First-principles data

We ran r2SCAN on rhombohedral InAl3PSb3 (R3m) (-3% [11-20] uniaxial strain) and found that its volume per atom is 28.0 Å³ per atom.